Computed values

- low-density amorphous InGaZnO4 (4.75 g/cm³), O atom (bonded to 2 Ga and 1 Zn; 3.89 Å from the defect) at an O vacancy (charge 0; the missing O was bonded to 1 In, 1 Ga and 1 Zn; nearest metals In at 1.5 Å, Zn at 1.7 Å, Ga at 2.7 Å, Zn at 2.9 Å and Zn at 3.5 Å): r2SCAN meta-GGA (remark: such values missed their lab check; a learned potential made the glass; includes a lasting rearrangement of the glass) ¹⁷O quadrupolar coupling constant C_Q -4.37 MHz, η_Q 0.84
- a-InGaZnO (In:Ga:Zn = 1:1:2), O atom (bonded to 4 Zn; 2.50 Å from the defect) at an O vacancy (charge +2; the missing O was bonded to 1 In and 3 Zn; nearest metals In at 2.1 Å, Zn at 2.3 Å, Zn at 2.5 Å, Zn at 2.8 Å and Ga at 3.4 Å): LAK on r2SCAN geometries (remark: such values missed their lab check; a learned potential made the glass) ¹⁷O quadrupolar coupling constant C_Q 1.78 MHz
- H2O2 adsorbed at the bare (101) facet of anatase-phase TiO2, not dissociated, surface concentration 0.86E14 cm-2: r2SCAN+rVV10 adsorption energy, negative when adsorption is favourable -1.09 eV
- gas-phase ligand exchange Al(CH3CH(CH3)O)(CH3)2 + AlCl3 → Al(CH3)2Cl + Al(CH3CH(CH3)O)Cl2: ωB97X-D3(BJ) Al–Cl internuclear separation for the new bond in the first-listed product 2.11 Å, Mayer bond order (MBO) of the newly formed Al–Cl bond in the first product 1.14, q_Hirshfeld(Al) in product 1 0.58 e, Al-O bond length in the second product (bond formed by the reaction) 1.67 Å, MBO of the newly formed Al–O bond in product 2 1.27, q(Al) (Hirshfeld, second product) 0.59 e
- aqueous oxidation of the Si-Si bond of SiH2(SiH3)-SiH3 (a cluster model of silicon) by H2O2 with F⁻, 3 more explicit waters, c(etchant) = 1 mol/L, etchant preassembled, oxidation in multiple steps: B3LYP-D4/C-PCM (remark: this method missed its lab check) free energy rise between the two structures that determine the ωB97M-V barrier (25 °C) 99.4 kJ mol⁻¹
- gas-phase MoO2I2···AlCl3 adduct formed prior to ligand exchange to MoO2ClI and AlCl2I, total electron spin 0: ωB97X-D3(BJ) entropy change from the isolated reactants at 298 K and 1 bar -171.5 J/(mol K), r(O–Al) for the extra bond linking the two reactants 1.85 Å, bond order (Mayer) of the additional O···Al bonding interaction between the reactants 0.65, q_Hirshfeld (first reactant fragment) 0.22 e
- atomic F adsorbed on Si0.5Ge0.5(100), with OH on each dimer's Si and H on its Ge, on alternate sides of the row, areal density of adsorbates: 0.82 nm⁻²: r2SCAN+rVV10 (remark: one random arrangement of the alloy; a bond of the surface opens) shortest F_ads–Si_surf bond distance 1.61 Å
- the gas-phase dissociation GeH3(OiPr)⁻ → GeH3 + OiPr⁻: ωB97M-V//ωB97X-D3(BJ) (remark: not checked against measurements; the ion is at best metastable) E_diss at 0 K 1.34 eV
- Si(100)-(2×1), with one Cl on each dimer atom, etch step (*Si)2(*SiCl)Si• + HCl(g) → (*Si)2(*SiCl)SiCl + H(g) (the dangling bond taking Cl from HCl), 1.18 nm² cell: r2SCAN+rVV10 (remark: not checked against measurements) overall reaction energy (isolated reactants to isolated products) 0.36 eV
- the gas-phase dissociative ionization e⁻ + MoO2S → MoO2 + S⁺ + 2 e⁻: B2GP-PLYP-D3(BJ)//ωB97X-D3(BJ) (remark: not checked against measurements) thermodynamic threshold (T = 0 K) 14.74 eV
- gaseous Ti(OtBu)2, name: bis(tert-butoxo)titanium: PBE0-D3(BJ)//ωB97X-D3(BJ) (remark: the singlet is spin-contaminated, so the true gap is probably about twice this) E(singlet) − E(triplet) 0.47 eV
- amorphous Si3N4 with 4.3 NH2 and 4.3 NH per 100 Å² of surface, reaction N-H* + Ru(dmbd)(CO)3 → N-Ru(CO)3(dmbd·H)* (Ru(dmbd)(CO)3 = tricarbonyl(2,3-dimethylbutadiene)ruthenium), supercell area of 1.16 nm²: r2SCAN+rVV10 (remark: not checked against measurements; its edge-sharing tetrahedra may be unusually reactive; one patch of a glass that a learned potential made; the slab has a lower form) ΔE_rxn (separated reactants → adsorbed products) 0.54 eV
- clean Rh(111), surface Rh atom (bonded to 9 Rh, and to Ta of the adsorbate; 0.2 Å above the adsorbate-free surface's top heavy atom) beside reacted Ta(NMe2)5 (split into C8H24N4Ta (on Rh) and C2H6N (on Rh)), adsorbed at an areal density of 1.01/nm²: PBEsol ΔSCF on r2SCAN+rVV10 geometries (remark: its lab check passed, but had no case like this; other products may be lower) Rh 3d5/2 binding energy (referenced to the Fermi level, calibrated to one measured line) 307.06 eV, XPS chemical shift of Rh 3d5/2 from the substrate component -0.15 eV
- amorphous WO3 with 4.1 OH/nm² (model of the native oxide on W), (benzene)(1,3-cyclohexadiene)ruthenium adsorbed, supercell area of 1.46 nm²: transition-state theory on rev-vdW-DF2//r2SCAN+rVV10 (remark: not checked against measurements; one patch of a glass that a learned potential made) Arrhenius parameter E_a of molecular desorption at 250 °C 0.73 eV, log10(k_des/s⁻¹) for molecular desorption at 150 °C 9.4, log10(k_des/s⁻¹) for molecular desorption at 250 °C 11.1, log10(k_des/s⁻¹) for molecular desorption at 350 °C 12.2, log10(k_des/s⁻¹) for molecular desorption at 450 °C 12.9
- the reaction AlBrCl3* → AlCl3* + Br* on Al/Sc-terminated Al3Sc(111): harmonic transition-state theory on RPBE//rev-vdW-DF2 log10 of the forward rate constant in s⁻¹ at 200 °C 9.0, log10 of the forward rate constant in s⁻¹ at 300 °C 9.6, log10 of the forward rate constant in s⁻¹ at 400 °C 10.0, log10 of the site-normalized backward rate constant in s⁻¹ at unit coverages, 300 °C 4.5
- complex formation in water according to [Fe(H2O)6]²⁺ + C6H5O7³⁻ = [Fe(C6H5O7)(H2O)3]⁻ + 3 H2O, ligand, in any protonation state: citrate: PBE0-D3(BJ)/SMD//B3LYP-D4 with no outer waters (remark: the same calculation in ωB97M-V/SMD missed its lab check; the method's mean absolute error on like measurements is 8.8 log units) binding constant expressed as log10 K at 25 °C 20.4
- cubic RhAl (Pm-3m), randomly placed interstitial C atoms, c = 6.1/100 per lattice site: DFT (PBEsol) (remark: a cell changed shape, which a film might not allow) root mean square deviation (RMSD) of atomic positions from the lattice sites 0.17 Å, largest principal strain against the perfect crystal at equal volume (in any cell, uncertain by up to 2 points) 5.7 %, mean number of aluminum neighbours around an interstitial 2.5, mean number of rhodium neighbours around an interstitial 3.4
- the gas-phase reaction BH2(NHtBu) → BH2(NH2) + Me2C=CH2: ωB97M(2)//PBE0-D3(BJ) (remark: not checked against measurements) reaction enthalpy ΔH_r at T = 298 K 70.5 kJ mol⁻¹
- a-SiCN:H (21 at.% H, Si46N32C26H28), one Ar atom, at the bottleneck window of one cell, a ring made up of 11 Si, 5 C and 6 N, centered 1.69 Å from the nearest atom of the guest-free glass, shortest contact r(Ar···H) = 2.24 Å: PBE0-D3(BJ) on r2SCAN+rVV10 geometries (remark: not checked against measurements; the glass is a bond-switching model) energy barrier for permeation from the gas phase to the highest saddle point on the most favourable path through the glass 0.78 eV, E_a for diffusion (highest transition state on the easiest route through the glass vs. the most stable site) 0.94 eV
- monoclinic HfO2 (P21/c), interstitial Hf, charge -1, spin 1/2, about C1 symmetry, nucleus: O with 4 Hf at 2.10 to 2.26 Å, 3.26 Å from the atom with the most spin: HSE06 hybrid DFT Fermi contact hyperfine coupling a_iso of ¹⁷O -20.0 MHz, anisotropic part b of the ¹⁷O hyperfine interaction (A∥ = a_iso + 2b) -4.54 MHz, electric quadrupole interaction constant eQV_zz/h of O-17 -1.06 MHz, quadrupolar asymmetry parameter η_Q 0.15, integrated spin magnetization in the atom's Voronoi volume 0.064 electrons, s-projected spin magnetization within the atom's PAW sphere 0.002 electrons
- clean Mo(110), C atom (bonded to 2 H and 2 C; one of 2 alike) of intact adsorbed BuOH, adsorbed at an areal density of 0.89/nm²: r2SCAN ΔSCF on r2SCAN+rVV10 geometries (remark: not checked against measurements) core-level C 1s binding-energy shift (relative to C bonded to 2 H and 2 C in gaseous BuOH, 1.52 and 1.52 Å from its heavy neighbours, after adding the adsorbate-free surface's work function) -0.58 eV, initial-state part of the C 1s shift (relative to C bonded to 2 H and 2 C in gaseous BuOH, 1.52 and 1.52 Å from its heavy neighbours, after adding the adsorbate-free surface's work function) 1.50 eV, final-state (screening) part of the C 1s shift (relative to C bonded to 2 H and 2 C in gaseous BuOH, 1.52 and 1.52 Å from its heavy neighbours, after adding the adsorbate-free surface's work function) -2.08 eV
- amorphous InZnO_x (In/Zn = 1/2), In atom (bonded to 6 O; 3.66 Å from the defect) at an O vacancy (charge 0; the missing O was bonded to 2 In and 2 Zn; nearest metals Zn at 1.7 Å, In at 1.8 Å, In at 2.1 Å, Zn at 2.9 Å and Zn at 3.5 Å): r2SCAN meta-GGA (remark: such values missed their lab check, which had only other elements; a learned potential made the glass; it may ionize in a larger cell) quadrupole coupling constant C_Q of ¹¹⁵In 273 MHz, η_Q 0.45
- amorphous GaZnO_x (Ga/Zn = 1/5), Zn atom (neighbours O at 1.94, 1.96 and 1.98 Å; nearest metal Ga at 2.80 Å; 1.84 Å from the defect) at an O vacancy (charge +1; the missing O was bonded to 1 Ga and 3 Zn; nearest metals Ga at 1.7 Å, Zn at 1.8 Å, Zn at 2.8 Å, Zn at 2.8 Å and Zn at 3.1 Å): HSE06 on r2SCAN geometries (remark: not checked against measurements; a learned potential made the glass; the isotropic part lacks core polarization; this form is never the stable one in HSE06) isotropic part of the ⁶⁷Zn hyperfine interaction 108 MHz, zinc-67 principal hyperfine parameter A of smallest magnitude 96.0 MHz, ⁶⁷Zn hyperfine tensor eigenvalue of second-largest magnitude 101 MHz, principal ⁶⁷Zn HFCC (largest in magnitude) 128 MHz
- CO adsorbed on Ni-terminated δ-Ni2Si(100) (axes b < a < c), A = 1.05 nm²: rev-vdW-DF2 (remark: not checked against measurements; the surface itself rearranges; a forced packing, past saturation) ΔE_ads per adsorbate (mean, 13.4 nm^-2, negative = exothermic) -0.87 eV, ΔE_ads per adsorbate (mean, 14.3 nm^-2, negative = exothermic) -0.77 eV